First-principles data

With GGA-PBEsol, we obtain for the thulium vanadate(110) surface in I4_1/amd, tetragonal (7.5-Å-thick slab) a maximum local spin moment of 1.872 Bohr magnetons. With PET-OMat-S (machine-learned potential), we obtain for the Ca-Ag compound Ca3Ag2 in P4/mbm, tetragonal a lowest optical-branch frequency at the BZ center (negative for an imaginary mode) of 62.27 cm^-1. With GGA-PBEsol, we obtain for Ta substituting for Al (site 5 of 5) in TiAl3 in I4/mmm (8.33% Ta) a density of states N(E) averaged over approximately EF ± 0.4 eV of 0.466 states/eV per atom. Calculations on SrSnS2 (strontium tin sulfide) in P2_1/m, monoclinic with HSE12s yield a calculated VBM–CBM gap of 0.8 eV. Calculations on SnGeBi4Te8 in P2/m with r2SCAN+rVV10 yield a ΔHf of -0.2 eV per atom. Calculations on Sr3Cu2Ga7 in C2/m with PET-OMAD-S (machine-learned potential) yield a lowest optical-branch frequency at the BZ center (negative for an imaginary mode) of 66.65 cm^-1. Calculations on a neutral O monovacancy (V(O)) (site 3 of 4) in zinc germanate in R-3, rhombohedral (42-atom cell, μi = μi(pure element)) with r2SCAN+D3(BJ) yield a defect formation energy of 4.1 eV. Calculations on a neutral N monovacancy (V(N)) in Ga2NAs in R3m, rhombohedral (28-atom supercell) with r2SCAN meta-GGA yield a mean outward relaxation of the nearest neighbours around the defect of -0.239 Å and a maximum change in position of a host atom of 1.620 Å. Calculations on Re-site Ta (Ta(Re)) (site 1 of 2) in Re3MoO12 (rhenium molybdenum oxide) in Pmmm, orthorhombic (sublattice concentration 1/6) with SCAN (remark: doubtful: it includes the strain energy of another functional's geometry) yield a substitution energy E_sub of -4.5 eV. With optB88-vdW, we obtain for the Hf-Ga-Al compound HfGaAl in P4/nmm, tetragonal a density of states N(E) averaged over approximately EF ± 0.2 eV of 0.387 states/eV per atom. With HSE12s, we obtain for the (10-10) face of WCoGe (tungsten cobalt germanide) in P-62m, hexagonal (5.2-Å-thick slab) a density of states N(E) averaged over approximately EF ± 0.2 eV of 0.386 states/eV per atom, a spin polarization near EF of 23.02 % and a maximum local spin moment of 2.039 Bohr magnetons. Calculations on Li2RbAsCl6 in R-3, rhombohedral with HSE06 hybrid DFT yield a length of lattice vector a of 6.397 Å, a c-axis lattice parameter of 23.54 Å, a theoretical density of 2.311 g cm⁻³, a mean nearest-neighbour (NN) spacing of 2.584 Å and an average distance between Li and its 6 nearest neighbours of 2.577 Å. With optPBE-vdW, we obtain for the (11-20) face of Ba-Pt compound BaPt3 in R-3m, rhombohedral (4.5-Å-thick slab) a calculated VBM–CBM gap of 0.0 eV. Calculations on RuCs2F2Br4 in I4/mmm, tetragonal with mBEEF yield a total magnetic moment per atom of 0.2 μB per atom. With GGA-PBEsol, we obtain for the (100) surface of Ba3IrO7 in P4/mbm (3.9 Å film) a total magnetic moment per atom of 0.1 μB per atom. With PBEsol+D3, we obtain for the (110) face of InGa2AlO6 (indium gallium aluminum oxide) in C2/c, monoclinic (13.0-Å-thick slab) (remark: doubtful: it includes the strain energy of another functional's geometry) a surface energy γ of 1.3 J/m2.